Simulation summary

compound; space group; case; theory; remark; electron effective mass [m0]; measured
Kr; Fm-3m; at p = 2 GPa; LDA+SOC; -; 0.40; Kr (solid, Fm-3m) at ambient pressure: electron mass 0.5 m_e (from Wannier series of methyl iodide impurity, impurity absorption spectra)
HfSn2S4Se2; Cm; -; LDA; -; 0.74; -
ScGaInYN4; Pm; -; r2SCAN; -; 0.35; -
C10H10Cl4N2Pt; C2/m; at 3 GPa; rVV10; -; 2.20; -
N; Immm; -; MS0; -; 2.27; -
Sr2V2O7; Cmcm; using the Sr2Ta2O7 cell parameters; PBEsol; -; 1.64; -
Hf2Ti2SnS10; C2/m; -; rev-vdW-DF2; doubtful; 0.67; -
Sr3Bi2Se4Te2; R-3m; -; rVV10; -; 0.16; -